Crystal; Space group; Method; Remark; Result; measured
Ni2VRe2AsO14; #163; r2SCAN+U+rVV10; -; energy of formation -1.68 eV/atom; -
CuSn2As3; Cmc21; r2SCAN+rVV10; -; energy of formation -0.01 eV/atom; -
Rb2BaO2; P-3m1; HSE06; -; computed band gap 2.41 eV; -
(001) Mg2Rh2PtBi surface; #129; r²SCAN; on (001), S nearest to Bi, H to Rh; "barrier to splitting gaseous H2S in r2SCAN 0.76 eV; barrier to splitting adsorbed H2S in r2SCAN 0.89 eV; transition-state energy for splitting H2S in r2SCAN 0.76 eV"; -
Ca8PbCu7F32; Cmmm; r2SCAN+U; -; "density 4.23 g/cm³; energy above competing phases 25 meV/atom"; -
(10-12) NiPt surface; #194; r²SCAN; -; surface energy 1.75 J/m2; -
Sr5CuIr4O18; #1; HSE06; -; computed least direct gap 2.00 eV; -
chalcopyrite CdSiAs2; I-42d; evGW0; -; computed band gap 1.60 eV; band gap = 1.55 eV (chalcopyrite, 298 K, direct)